Task: estimate the HSE06 on r²SCAN+rVV10 geometries result for t-phase HfO₂ (space group P42/nmc) with 9.38 cation% Sc and 9.38 cation% V (stress-free, one quasi-random Hf26Sc3V3O64 cell) (remark: not checked against measurements; the tetragonal cell is distorted, and is tetragonal only on average).
Answer: calculated Eg (counting any defect levels) 3.57 eV

Q: What does HSE06 on r²SCAN+rVV10 geometries give for monoclinic (P21/c) HfO2 with Al on 6.25% of the cation sites and Ta on 6.25% of the cation sites (clamped to the polar phase's (001) plane at +2% biaxial strain, in its own lowest orientation, one quasi-random Hf28Al2Ta2O64 cell) (remark: not checked against measurements)?
A: The calculated Eg (counting any defect levels) is 5.26 eV.

Task: estimate the HSE06 on r²SCAN+rVV10 geometries result for rock salt GaN with Be on 4.17% of the cation sites and Ge on 4.17% of the cation sites (stress-free, one quasi-random Ga44Be2Ge2N48 cell) (remark: this method missed its lab check).
Answer: calculated Eg (counting any defect levels) 1.90 eV

Task: estimate the HSE06 on r²SCAN+rVV10 geometries result for wurtzite AlN co-doped with Mg (25% of cation sites) and W (8.33% of cation sites) (stress-free, one quasi-random Al32Mg12W4N48 cell, lowest unconstrained path found for polarization reversal in 48 formula units).
Answer: calculated Eg (at the transition state) 1.07 eV